Calculated properties

| Formula | Symmetry | System | Method | Remark | Surface energy [J/m2] |
|---|---|---|---|---|---|
| Al3 Zn1 | Pm-3m | (221) surface plane | r2SCAN | - | 0.91 |
| Heusler Co2TiAl | Fm-3m | (111) surface plane | r2SCAN | - | 2.86 |
| Ba2 Ge2 Mg1 O7 | P-421m | (101) surface plane | r2SCAN | - | 0.87 |
| Al2 Au2 Zn1 | Pmmn | (011) surface plane | r2SCAN | perhaps lowered by a distortion | 1.00 |